Calculated properties

Compound & Space group & System & Method & Remark & Result \\
\hline
HfIr2Ga & I4/mmm & - & r2SCAN meta-GGA & - & a 4.188 Å; cell length c 7.104 Å; density ρ 16.86 g/cm^3; average nearest-neighbor distance ⟨dNN⟩ 2.746 Å; shortest Hf–X distance (X in the first shell) 2.746 Å; longest Hf bond length in the first coordination shell 2.962 Å \\
Nb2C & P-3m1 & - & r2SCAN meta-GGA & - & V/N 14.1 Å^3/atom \\
CaCo2Si2 & I4/mmm & - & PET-OMat-S (machine-learned potential) & without LO-TO splitting & ω_max(Γ) 382 cm⁻¹ \\
Li3NbTe4 & P-43m & - & DFT (PBEsol) & without LO-TO splitting & ω_max(Γ) 371 cm⁻¹ \\
Cu2ZrS3 & C2/m & - & HISS & - & computed band gap Eg 1.94 eV \\
B2PAs & P-4m2 & pressure: 16 GPa & SOGGA11 & - & computed Eg^dir 1.001 eV \\
RbTlSe & R3m & - & DFT (PBEsol) & - & low-frequency dielectric constant 9.8 \\
Lu4InGaN6 & P2/m & - & rSCAN & - & computed band gap Eg 1.40 eV \\